Simulation summary

Within PBEsol+U, BaSrNi2O6 (space group P-6m2) (remark: doubtful: the cell and its end members may not have kept one structure) is found to have a ΔE_mix vs. P63/mmc BaNiO3 and P63/mmc SrNiO3 of 10.60 meV atom⁻¹.